Simulation summary

According to HSE06 on r²SCAN geometries, an O atom (bonded to 2 In and 2 Zn; 3.70 Å from the defect) at an O vacancy (charge +2; the missing O was bonded to 2 In and 2 Zn; nearest metals Zn at 2.3 Å, In at 2.3 Å, In at 2.3 Å, Zn at 2.8 Å and Zn at 3.2 Å) in amorphous oxide with a metal composition of In:Ga:Zn = 1:1:2 (remark: such values missed their lab check; a learned potential made the glass) has a ¹⁷O C_Q of 2.93 MHz.

At the r²SCAN level, an O atom (bonded to 2 In and 1 Ga at 1.83 to 2.19 Å) in amorphous oxide with a metal composition of In:Ga:Zn = 2:3:1 (quenched structure 6, no defects) (remark: such values missed their lab check; a learned potential made the glass) shows a ¹⁷O C_Q of 5.50 MHz and an asymmetry parameter η of the electric field gradient tensor of 0.30.